Cs2NaCaBr5 [Cmc21] by r2SCAN+SOC → valence spin splitting 0.00 meV, conduction spin splitting 0.00 meV
NaLiPaSe3 [P21/m] by r2SCAN+rVV10 → electron density of states mass 12 m_e, effective density of conduction states at 300 K 9.9e+20 per cm³, distance to the next conduction band of its spin 0.03 eV, hole density of states mass 24 m_e, effective density of valence states at 300 K 2.9e+21 per cm³, distance to the next valence band of its spin 0.04 eV